compound	symmetry	case	theory	remark	result
Pb7S5SeTe	Imm2	neutral Se interstitial, 28-atom cell, from the pure elements	SCAN	doubtful: it includes the strain energy of another functional's geometry	defect formation energy 1.04 eV
monoclinic ordered In0.5Ga0.375Al0.125Sb	Cm, #8	Ga-site Si (site 2 of 3), 1 in 6	r²SCAN	doubtful	substitutional energy 1.39 eV